DFT results

When Ba2Cu3 intermetallic (R-3m) is calculated with OFR2, the electronic density of states near the Fermi level (within about 0.2 eV) is 0.531 states/eV per atom.

When Li2ThBi2 intermetallic (P-3m1) (under 3 GPa) is calculated with r2SCAN+rVV10, the theoretical bandgap energy is 0.59 eV.

When InGa5Te3Se3 (Cm) (under 0.5 GPa) is calculated with HSE06+D3(BJ), the theoretical bandgap energy is 1.63 eV.

When scandium bismuth oxide (ScBiO4) (Cmmm) (+1% isotropic strain within the (010) plane) is calculated with DFT (LDA), the theoretical lowest direct bandgap is 0.157 eV.

When SnGeSc4Se8 (R3m) is calculated with hybrid DFT (HSE06), the a is 7.885 angstrom, the cell length c is 20.85 angstrom, the theoretical density is 4.450 g/cc and the average nearest-neighbor distance ⟨dNN⟩ is 2.626 angstrom.

We ran HSE06+D3(BJ) on COSe (R3m) (in the COS lattice) and found that its bulk modulus is 11 GPa.

When half-Heusler LiInSn (F-43m) is calculated with DFT (r2SCAN), the νH is 0.223, the polycrystalline longitudinal sound velocity is 3.827 km/s, the vt (polycrystal) is 2.285 km/s and the θD^el is 256.6 K.

Experimentally, unstrained CrN (phase not stated) has an ordered moment of 2.36 μB (for Cr, 4.2 K, low-temperature distorted phase, neutron diffraction). When CrN (I4/mmm) (-2% biaxial strain in the (110) plane) is calculated with MVS, the electronic density of states near the Fermi level (within about 0.4 eV) is 0.250 states/eV per atom and the largest local spin magnetic moment μ_spin is 2.621 μB.